Simulation summary

With DFT (LDA), we obtain for Sn2SeTe (space group R-3m) (under uniaxial strain of +1.5% in the [1-100] direction) a volume of 28.1 Å³/atom.
With DFT-PBE, we obtain for Ir (space group P63/mmc) a density of states within about 0.2 eV of the Fermi level of 1.038 states/eV per atom and an energy relative to the fcc structure of 21.98 meV/atom.
With DFT-PBEsol, we obtain for CaMg2PBi (space group P3m1) ((11-20)-plane biaxial strain: +1.2%) a volume of 25.5 Å³/atom.
Calculations on PdTiTe2S2 (space group P2/m) with LAK yield a computed band gap of 0.00 eV.
Calculations on Al6TeO12 (space group R-3) with MS2 yield an electron effective mass of 0.52 m_e.
With PBE+D3(BJ), we obtain for MoWS3Se (space group P3m1) (external pressure of 1 GPa) a change in volume of -1.796 %.
With DFT (r2SCAN), we obtain for AlIn2NAs2 (space group Imm2) a lattice constant a of 3.829 Å, a lattice constant b of 4.046 Å, a lattice constant c of 16.42 Å, a density of 5.490 g/cm³, a mean distance to the nearest neighbour of 2.330 Å and a shortest distance from In to its first shell of neighbours of 2.295 Å.
With HSE06@PBE, we obtain for Ag3Li3I5Br (space group P3m1) a computed band gap of 2.55 eV.